The reaction C5HF6O2* + H2 → Hhfac + H* at a full inhibitor layer of hexafluoroacetylacetone (enol) (bound by Hhfac → C5HO2F6* + ½ H2; 2.8 per nm²) on pristine (100) surface of TiN (1.78 nm² supercell, gas pressure 10 Pa) was studied in transition-state theory on optB88-vdW//r2SCAN+rVV10 (remark: r2SCAN+rVV10 missed its lab check on layers' densities and losses; a higher saddle may lie on the way; an unconfirmed saddle; an upper limit; its electronic state is in doubt), where its Arrhenius activation energy of the reaction from the adsorbed state (250 °C) equals 1.65 eV, its log10 of the rate constant of the reaction from the adsorbed state in s⁻¹ (250 °C) equals -3.8 and its log10 of the reaction probability per collision (250 °C) equals -22.8. Bis(N,N'-diisopropylacetamidinato)cobalt adsorbed on amorphous SiO2 with 4.1 OH/nm² (1.45 nm² surface unit cell) was studied in transition-state theory on ωB97M-V//r2SCAN+rVV10 (remark: not checked against measurements; one patch of a glass that a learned potential made; the slab has a lower form), where its Arrhenius activation energy of molecular desorption (250 °C) equals 1.49 eV, its log10 of the rate constant of molecular desorption in s⁻¹ (150 °C) equals 3.4, its log10 of the rate constant of molecular desorption in s⁻¹ (250 °C) equals 6.8, its log10 of the rate constant of molecular desorption in s⁻¹ (350 °C) equals 9.0 and its log10 of the rate constant of molecular desorption in s⁻¹ (450 °C) equals 10.7. The reaction [C6H5N]H* + SiH2(NEt2)2 → [C6H5N]SiH2(NEt2)* + HNEt2 (SiH2(NEt2)2 = bis(diethylamino)silane) at a full inhibitor layer of aniline (bound by aniline → C6H6N* + ½ H2; 2.7 per nm²) on bare (110) face of tungsten (1.48 nm² supercell, gas pressure 10 Pa) was studied in transition-state theory on optB88-vdW//r2SCAN+rVV10 (remark: not checked against measurements; an unconfirmed saddle; with estimated vibrations), where its log10 of the rate constant of the reaction from the adsorbed state in s⁻¹ (250 °C) equals -5.0. Within ωB97M-V//r2SCAN+rVV10, the reaction O-[C8H11O2Si]* + HfCp(NMe2)3 → O-Hf(C5H5)(NMe2)2* + [C8H11O2Si]NMe2* (HfCp(NMe2)3 = (cyclopentadienyl)tris(dimethylamido)hafnium) at a full inhibitor layer of trimethoxy(phenyl)silane (bound by SiPh(OMe)3 + H* → SiC8H11O2* + CH4O; 2.5 per nm²), less one molecule per cell, on amorphous HfO2 with 6.7 OH/nm² (1.19 nm² surface unit cell) (remark: not checked against measurements; a spectator ligand has slipped on or left its metal; one patch of a glass that a learned potential made; other bonds change too; the reference layer relaxed to a lower form) is found to have a reaction energy (from the separated reactants to the adsorbed products) of 0.59 eV.